We ran r2SCAN+SOC on electron carriers in monoclinic Bi10O12(SeO4)3 (C2, #5) and found that its highest power factor over relaxation time (300 K) is 5.2 ×10¹⁰ W/(m K² s), its highest power factor over relaxation time (600 K) is 9.4 ×10¹⁰ W/(m K² s) and its highest power factor over relaxation time (900 K) is 12 ×10¹⁰ W/(m K² s).

When orthorhombic CaPdP2O7 (Imma, #74) is calculated with r²SCAN, the strongest infrared line is 980 cm-1, the strongest infrared line's intensity is 1645 km/mol, the total infrared intensity is 7135 km/mol and the highest polar longitudinal frequency is 1277 cm-1.

When orthorhombic Sc4Bi3Se (Cmmm, #65) is calculated with r²SCAN, the phonon energy below which half of the resistivity at 77 K lies is 16 meV.

We ran r²SCAN on cubic PdP2 (Pa-3, #205) (T = 300 K) and found that its frequency below which heat is carried in 100 nm grains (50%) is 115 cm-1 and its frequency below which heat is carried in 100 nm grains (90%) is 242 cm-1.

When triclinic Hf7ZrO16 (P1, #1) is calculated with r²SCAN, the largest shear thickness coupling k2 is 2.0 %, the largest clamped film e31f is 1.48 C/m² and the largest harvesting figure is 10.7 GPa.

When cubic Ba6CeO8 (Fm-3m, #225) is calculated with r²SCAN (remark: without LO-TO splitting), the highest zone-center phonon frequency is 507 cm-1.

When monoclinic La2O2(SO4) (C2/c, #15) (T = 600 K) is calculated with r²SCAN, the lattice thermal conductivity (a) is 1.3 W/(m K), the lattice thermal conductivity (b) is 2.2 W/(m K) and the lattice thermal conductivity (c) is 2.2 W/(m K).

When brownmillerite-type Sr2MnGaO5 is calculated with r2SCAN+U and HSE06 (remark: signs depend on the cell's orientation), the piezoelectric strain coefficient (d15) is 6.5 pC/N, the piezoelectric strain coefficient (d24) is 0.7 pC/N, the piezoelectric strain coefficient (d31) is 4.8 pC/N, the piezoelectric strain coefficient (d32) is -0.9 pC/N and the piezoelectric strain coefficient (d33) is -4.3 pC/N.